crystal; system; method; remark; result
methylated amorphous SiO2 as a model for SiOCH, with 2.8 Si–CH3 nm⁻² and 1.4 OH nm⁻²; (dimethylamino)dimethyl(3,3,3-trifluoropropyl)silane adsorbed, cell footprint 1.45 nm²; transition-state theory on HSE06-D3(BJ)//r²SCAN+rVV10; "not checked against measurements; one patch of a glass that a learned potential made; the slab may have a lower form"; "Arrhenius activation energy for molecular desorption (250 °C) 0.86 eV; common logarithm of k_des in s⁻¹ for the molecularly adsorbed species leaving intact at 150 °C 8.6; common logarithm of k_des in s⁻¹ for the molecularly adsorbed species leaving intact at 250 °C 10.5; common logarithm of k_des in s⁻¹ for the molecularly adsorbed species leaving intact at 350 °C 11.9; common logarithm of k_des in s⁻¹ for the molecularly adsorbed species leaving intact at 450 °C 12.8"
a-HfO2 with a surface OH coverage of 6.7 per nm²; "tetrakis(dimethylamido)hafnium adsorbed on a full inhibitor layer of pivalic acid (bound by tBuCOOH + OH* → C5H9O2* + H2O; 3.3 per nm²), less one molecule per cell,, cell footprint 1.19 nm²"; transition-state theory on HSE06-D3(BJ)//r²SCAN+rVV10; "not checked against measurements; one patch of a glass that a learned potential made; with estimated vibrations"; "Arrhenius activation energy for molecular desorption (250 °C) 1.02 eV; common logarithm of k_des in s⁻¹ for the molecularly adsorbed species leaving intact at 150 °C 6.9; common logarithm of k_des in s⁻¹ for the molecularly adsorbed species leaving intact at 250 °C 9.2; common logarithm of k_des in s⁻¹ for the molecularly adsorbed species leaving intact at 350 °C 10.8"
bare Mo(110); "MoOF4 adsorbed on a full inhibitor layer of butanethiol (bound by BuSH → C4H9S* + ½ H2; 5.9 per nm²), 1.54 nm² cell"; transition-state theory on optB88-vdW//r²SCAN+rVV10; "not checked against measurements; it binds more strongly between the inhibitors; rates may be too high at low temperature; the adsorbed precursor is ionized, so this holds only at about one per cell; with estimated vibrations"; "Arrhenius activation energy for molecular desorption (400 °C) 1.05 eV; common logarithm of k_des in s⁻¹ for the molecularly adsorbed species leaving intact at 250 °C 5.8; common logarithm of k_des in s⁻¹ for the molecularly adsorbed species leaving intact at 400 °C 8.1; common logarithm of k_des in s⁻¹ for the molecularly adsorbed species leaving intact at 550 °C 9.5"
bare Co(0001); "HfCl4 adsorbed on a full inhibitor layer of 3-hexyne (bound by hexyne → C6H9* + ½ H2; 3.4 per nm²), less one molecule per cell,, 1.47 nm² cell"; transition-state theory on optB88-vdW//r²SCAN+rVV10; "not checked against measurements; with estimated vibrations"; "Arrhenius activation energy for molecular desorption (250 °C) 0.66 eV; common logarithm of k_des in s⁻¹ for the molecularly adsorbed species leaving intact at 150 °C 8.6; common logarithm of k_des in s⁻¹ for the molecularly adsorbed species leaving intact at 250 °C 10.1; common logarithm of k_des in s⁻¹ for the molecularly adsorbed species leaving intact at 350 °C 11.1"
bare W(110) slab; (cyclopentadienyl)trimethoxohafnium adsorbed, cell footprint 1.13 nm²; transition-state theory on rev-vdW-DF2//r²SCAN+rVV10; this method missed its lab check on desorption; "Arrhenius activation energy for molecular desorption (250 °C) 3.22 eV; common logarithm of k_des in s⁻¹ for the molecularly adsorbed species leaving intact at 150 °C -15.2; common logarithm of k_des in s⁻¹ for the molecularly adsorbed species leaving intact at 250 °C -7.9; common logarithm of k_des in s⁻¹ for the molecularly adsorbed species leaving intact at 350 °C -2.9; common logarithm of k_des in s⁻¹ for the molecularly adsorbed species leaving intact at 450 °C 0.7"
bare TiN(100) surface; 1-octanethiol adsorbed, cell footprint 1.78 nm²; transition-state theory on optB88-vdW//r²SCAN+rVV10; not checked against measurements; "Arrhenius activation energy for molecular desorption (250 °C) 1.50 eV; common logarithm of k_des in s⁻¹ for the molecularly adsorbed species leaving intact at 150 °C 1.6; common logarithm of k_des in s⁻¹ for the molecularly adsorbed species leaving intact at 250 °C 5.1; common logarithm of k_des in s⁻¹ for the molecularly adsorbed species leaving intact at 350 °C 7.4; common logarithm of k_des in s⁻¹ for the molecularly adsorbed species leaving intact at 450 °C 9.0"
a-Ta2O5 with a surface OH coverage of 4.7 per nm²; "HfCl4 adsorbed on a full inhibitor layer of aniline (bound by aniline + OH* → C6H6N* + H2O; 3.9 per nm²), less one molecule per cell,, cell footprint 1.27 nm²"; transition-state theory on rev-vdW-DF2//r²SCAN+rVV10; "not checked against measurements; one patch of a glass that a learned potential made; the slab has a lower form; with estimated vibrations"; "Arrhenius activation energy for molecular desorption (250 °C) 0.85 eV; common logarithm of k_des in s⁻¹ for the molecularly adsorbed species leaving intact at 150 °C 7.6; common logarithm of k_des in s⁻¹ for the molecularly adsorbed species leaving intact at 250 °C 9.5; common logarithm of k_des in s⁻¹ for the molecularly adsorbed species leaving intact at 350 °C 10.9"
β-Si3N4(0001) with 6.0 OH and 6.0 NH per nm²; tricarbonyl(cycloheptatriene)molybdenum adsorbed, 1.50 nm² cell; transition-state theory on ωB97M-V//r²SCAN+rVV10; "not checked against measurements; the slab has a lower form"; "Arrhenius activation energy for molecular desorption (250 °C) 0.75 eV; common logarithm of k_des in s⁻¹ for the molecularly adsorbed species leaving intact at 150 °C 9.2; common logarithm of k_des in s⁻¹ for the molecularly adsorbed species leaving intact at 250 °C 10.9; common logarithm of k_des in s⁻¹ for the molecularly adsorbed species leaving intact at 350 °C 12.0; common logarithm of k_des in s⁻¹ for the molecularly adsorbed species leaving intact at 450 °C 12.8"
bare Ru(0001); "tetrakis(tert-butoxo)hafnium adsorbed on a full inhibitor layer of aniline (bound by aniline → C6H6N* + ½ H2; 1.9 per nm²), 1.57 nm² cell"; transition-state theory on optB88-vdW//r²SCAN+rVV10; "not checked against measurements; with estimated vibrations"; "Arrhenius activation energy for molecular desorption (250 °C) 1.54 eV; common logarithm of k_des in s⁻¹ for the molecularly adsorbed species leaving intact at 150 °C 3.8; common logarithm of k_des in s⁻¹ for the molecularly adsorbed species leaving intact at 250 °C 7.3; common logarithm of k_des in s⁻¹ for the molecularly adsorbed species leaving intact at 350 °C 9.7"
a-Al2O3 with a surface OH coverage of 7.2 per nm²; "Mo(CO)6 adsorbed on a full inhibitor layer of butylamine (bound by BuNH2 + OH* → C4H10N* + H2O; 3.6 per nm²), cell footprint 1.11 nm²"; transition-state theory on HSE06-D3(BJ)//r²SCAN+rVV10; "not checked against measurements; one patch of a glass that a learned potential made; the slab has a lower form; with estimated vibrations"; "Arrhenius activation energy for molecular desorption (250 °C) 0.38 eV; common logarithm of k_des in s⁻¹ for the molecularly adsorbed species leaving intact at 150 °C 11.9; common logarithm of k_des in s⁻¹ for the molecularly adsorbed species leaving intact at 250 °C 12.7"
Cu native-oxide surrogate, Cu2O(100) with 5.6 bridging OH per square nanometer; "tricarbonyl(trimethylenemethane)ruthenium adsorbed on a full inhibitor layer of bis(dimethylamino)dimethylsilane (bound by SiMe2(NMe2)2 + H* → SiC4H12N* + C2H7N; 1.4 per nm²), cell footprint 1.43 nm²"; transition-state theory on r²SCAN+rVV10; "not checked against measurements; with estimated vibrations"; "Arrhenius activation energy for molecular desorption (250 °C) 0.60 eV; log10 of the prefactor of molecular desorption in s⁻¹ at 250 °C 17.6; common logarithm of k_des in s⁻¹ for the molecularly adsorbed species leaving intact at 150 °C 10.4; common logarithm of k_des in s⁻¹ for the molecularly adsorbed species leaving intact at 250 °C 11.8; common logarithm of k_des in s⁻¹ for the molecularly adsorbed species leaving intact at 350 °C 12.7"
bare Cu(111) slab; butylphosphonic acid adsorbed, cell footprint 1.48 nm²; transition-state theory on r²SCAN+rVV10; -; "Arrhenius activation energy for molecular desorption (250 °C) 1.29 eV; log10 of the prefactor of molecular desorption in s⁻¹ at 250 °C 18.6; common logarithm of k_des in s⁻¹ for the molecularly adsorbed species leaving intact at 150 °C 3.2; common logarithm of k_des in s⁻¹ for the molecularly adsorbed species leaving intact at 250 °C 6.1; common logarithm of k_des in s⁻¹ for the molecularly adsorbed species leaving intact at 350 °C 8.1; common logarithm of k_des in s⁻¹ for the molecularly adsorbed species leaving intact at 450 °C 9.5"
bare Ir(111); RuO4 adsorbed, 1.02 nm² cell; transition-state theory on optB88-vdW//r²SCAN+rVV10; "not checked against measurements; a lower, reacted state exists"; "Arrhenius activation energy for molecular desorption (250 °C) 2.76 eV; common logarithm of k_des in s⁻¹ for the molecularly adsorbed species leaving intact at 150 °C -15.4; common logarithm of k_des in s⁻¹ for the molecularly adsorbed species leaving intact at 250 °C -9.1; common logarithm of k_des in s⁻¹ for the molecularly adsorbed species leaving intact at 350 °C -4.9; common logarithm of k_des in s⁻¹ for the molecularly adsorbed species leaving intact at 450 °C -1.8"
hydroxylated m-ZrO2(-111) surface (4.5 bridging OH/nm²); tetrakis(dimethylamido)hafnium adsorbed, cell footprint 1.33 nm²; transition-state theory on r²SCAN+rVV10; "not checked against measurements; includes a rearrangement of the surface"; "Arrhenius activation energy for molecular desorption (250 °C) 2.84 eV; log10 of the prefactor of molecular desorption in s⁻¹ at 250 °C 25.3; common logarithm of k_des in s⁻¹ for the molecularly adsorbed species leaving intact at 150 °C -8.6; common logarithm of k_des in s⁻¹ for the molecularly adsorbed species leaving intact at 250 °C -2.1; common logarithm of k_des in s⁻¹ for the molecularly adsorbed species leaving intact at 350 °C 2.3; common logarithm of k_des in s⁻¹ for the molecularly adsorbed species leaving intact at 450 °C 5.4"
wurtzite CoO(0001) with 5.7 bridging OH per nm² (a model of native cobalt oxide); tricarbonyl(trimethylenemethane)ruthenium adsorbed, cell footprint 1.40 nm²; transition-state theory on HSE06-D3(BJ)//r²SCAN+rVV10; not checked against measurements; "Arrhenius activation energy for molecular desorption (250 °C) 0.56 eV; common logarithm of k_des in s⁻¹ for the molecularly adsorbed species leaving intact at 150 °C 10.3; common logarithm of k_des in s⁻¹ for the molecularly adsorbed species leaving intact at 250 °C 11.6; common logarithm of k_des in s⁻¹ for the molecularly adsorbed species leaving intact at 350 °C 12.5; common logarithm of k_des in s⁻¹ for the molecularly adsorbed species leaving intact at 450 °C 13.1"
AlN(0001) surface terminated by NH2 on three quarters of the top Al and by NH3 on the remaining quarter; aniline adsorbed, cell footprint 1.00 nm²; transition-state theory on optB88-vdW//r²SCAN+rVV10; "not checked against measurements; the polar slab has an unscreened field"; "Arrhenius activation energy for molecular desorption (250 °C) 0.63 eV; common logarithm of k_des in s⁻¹ for the molecularly adsorbed species leaving intact at 150 °C 9.1; common logarithm of k_des in s⁻¹ for the molecularly adsorbed species leaving intact at 250 °C 10.6; common logarithm of k_des in s⁻¹ for the molecularly adsorbed species leaving intact at 350 °C 11.6; common logarithm of k_des in s⁻¹ for the molecularly adsorbed species leaving intact at 450 °C 12.2"
amorphous WO3 slab with a surface OH density of 4.1 per nm², modeling the native oxide on tungsten; acetylacetone (enol) adsorbed, cell footprint 1.46 nm²; transition-state theory on ωB97M-V//r²SCAN+rVV10; "not checked against measurements; one patch of a glass that a learned potential made"; "Arrhenius activation energy for molecular desorption (250 °C) 0.96 eV; common logarithm of k_des in s⁻¹ for the molecularly adsorbed species leaving intact at 150 °C 7.3; common logarithm of k_des in s⁻¹ for the molecularly adsorbed species leaving intact at 250 °C 9.5; common logarithm of k_des in s⁻¹ for the molecularly adsorbed species leaving intact at 350 °C 10.9; common logarithm of k_des in s⁻¹ for the molecularly adsorbed species leaving intact at 450 °C 12.0"
OH-terminated disordered RuO2 layer on Ru(0001) at 3.8 OH/nm², modelling native ruthenium oxide; "tricarbonyl(trimethylenemethane)ruthenium adsorbed on a full inhibitor layer of aniline (bound by aniline + OH* → C6H6N* + H2O; 3.8 per nm²), less one molecule per cell,, cell footprint 1.57 nm²"; transition-state theory on r²SCAN+rVV10; "not checked against measurements; one patch of a glass that a learned potential made; with estimated vibrations"; "Arrhenius activation energy for molecular desorption (250 °C) 0.80 eV; log10 of the prefactor of molecular desorption in s⁻¹ at 250 °C 17.6; common logarithm of k_des in s⁻¹ for the molecularly adsorbed species leaving intact at 150 °C 7.9; common logarithm of k_des in s⁻¹ for the molecularly adsorbed species leaving intact at 250 °C 9.8; common logarithm of k_des in s⁻¹ for the molecularly adsorbed species leaving intact at 350 °C 11.0"
a-InGaZnO4 with a surface OH coverage of 6.9 per nm²; "bis(ethylcyclopentadienyl)ruthenium adsorbed on a full inhibitor layer of butanethiol (bound by BuSH + OH* → C4H9S* + H2O; 5.2 per nm²), cell footprint 1.16 nm²"; transition-state theory on HSE06-D3(BJ)//r²SCAN+rVV10; "not checked against measurements; one patch of a glass that a learned potential made; the slab has a lower form; with estimated vibrations"; "Arrhenius activation energy for molecular desorption (250 °C) 0.60 eV; common logarithm of k_des in s⁻¹ for the molecularly adsorbed species leaving intact at 150 °C 11.1; common logarithm of k_des in s⁻¹ for the molecularly adsorbed species leaving intact at 250 °C 12.4"